PBE gives Ru2TaTi in P2/m (lattice parameters set to TiTaAl2 values) a mean distance to the nearest neighbour of 2.840 Å and a mean distance from the Ru site to its 12 nearest neighbours of 2.888 Å. r2SCAN gives WMoO6 in P21 (+2.25% uniaxial strain along [100], other dimensions held) a mean distance to the nearest neighbour of 1.779 Å, a shortest distance from W to its first shell of neighbours of 1.759 Å and a longest distance from W to its first shell of neighbours of 2.266 Å. PBE gives PbZrBa2O6 in P4/mmm (lattice parameters set to Ba2TiPbO6 values) a mean distance to the nearest neighbour of 2.257 Å and a mean distance from the Zr site to its 6 nearest neighbours of 2.084 Å. PBE predicts that Mo2Ta in Fmmm ((001)-plane biaxial strain: +1.5%, cell clamped out of plane) has a mean distance to the nearest neighbour of 2.741 Å, a shortest distance from Mo to its first shell of neighbours of 2.710 Å and a longest distance from Mo to its first shell of neighbours of 3.263 Å.